Calculated properties

Crystal & Case & Functional & Remark & Result \\
\hline
SiO$_2$/4H-SiC(1$\bar{1}$00) interface & O atom (bonded to 1 C at 1.46 Å and 1 Si at 1.66 Å with an angle of 108°; 6.2 Å from the defect's centre; 1.0 Å into the amorphous SiO2 from the interface) at interstitial H (charge +1; 1.3 Å into the amorphous SiO2 from the interface) in a stack & HSE & one small model of the interface & ground-state intrinsic atomic orbital (IAO) charge on the oxygen atom -0.65 e \\
amorphous InGaZnO_x (In/Ga/Zn molar ratio 3/2/1) & In atom (bonded to 4 O at 2.04 to 2.08 Å), defect-free, quenched sample 7 & r2SCAN with semicore states & such values missed their lab check, which had only other elements; a learned potential made the glass & ¹¹⁵In NQCC (C_Q) -175 MHz \\
glassy Ga$_2$O$_3$ & O atom (neighbours Ga at 1.85 Å (which has 4 O), Ga at 1.89 Å (5 O), Ga at 1.92 Å (5 O)), defect-free, quenched sample 6, 1 eV broadening, energy scale calibrated to ZnO's measured peak & r2SCAN with half a core hole & not checked against measurements; a learned potential made the glass & absolute height of the 1st of 4 peaks in the oxygen K-edge absorption spectrum 0.90 Mb; O K-edge XAS intensity at the top of peak 2 of 4 (as a cross section) 0.85 Mb; O K-edge absorption cross section at the 3rd of 4 peaks 1.14 Mb; oxygen K-edge X-ray absorption cross section at peak 4 of 4 0.52 Mb \\
Si–O bond scission by water in the low-k SiOCH cluster model Si(CH$_3$)(OH)$_2$–OSiH$_3$ under aqueous conditions & 2 further explicit waters, in pure water, associative path & ωB97M-V/SMD//B3LYP-D4 & this method missed its lab check; in ωB97M-V/SMD it lies below a neighboring minimum, so is no barrier from that side & ΔG‡(TS2, H transfer) measured from the separated reactants at 25 °C 110.1 kJ/mol \\